First-principles data

Q: What does HSE06 give for the (110) surface of Zr5Ru in P4/mmm (6.9 Å film)?
A: The calculated E_gap is 0.00 eV.

Q: What does r2SCAN give for a (001)-oriented orthorhombic La₂Sb surface in Pnma, orthorhombic (thickness t = 10.5 Å)?
A: The vacuum work function is 2.66 eV.

Task: estimate the r2SCAN result for Te-site Bi (Bi_Te) (site 6 of 7) in triclinic W₂Mo₂STe₇ in P1, triclinic (on 1 of 14 sublattice sites) (remark: doubtful: the moment doesn't fit the electron count, so bands are partly filled on this k-mesh).
Answer: total magnetic moment per cell 0.557 Bohr magnetons and maximum spin magnetic moment on a single atom 0.120 Bohr magnetons

Q: What does PBEsol give for a (101̄0)-oriented hexagonal SrCu₃Si₂ surface in P6₃/mmc, hexagonal (thickness t = 7.0 Å)?
A: The E_surf is 1.45 J/m^2.

Q: What does HISS give for a (101̄0)-oriented hexagonal ScCuGe surface in P6̄2m, hexagonal (thickness t = 11.1 Å) (remark: doubtful: it includes the strain energy of another functional's geometry)?
A: The E_surf is 1.82 J/m^2.

Q: What does PBEsol give for tetragonal BaPdZnSb₂ in P4/nmm, tetragonal?
A: The C33 is 88.86 GPa, the C44 is 36.91 GPa, the Voigt-Reuss-Hill Poisson ratio ν_VRH is 0.323, the polycrystalline longitudinal sound velocity is 3.698 km/s, the v_t (polycrystal) is 1.890 km/s and the Debye characteristic temperature from elastic data is 217.4 K.

Q: What does r2SCAN give for hexagonal YNi₂Al₃ in P6/mmm, hexagonal?
A: The density of states within about 0.4 eV of the Fermi energy is 0.432 states/eV per atom.

Task: estimate the PBEsol result for Ru2CoAl2 in I4/mmm.
Answer: incompressibility 200 GPa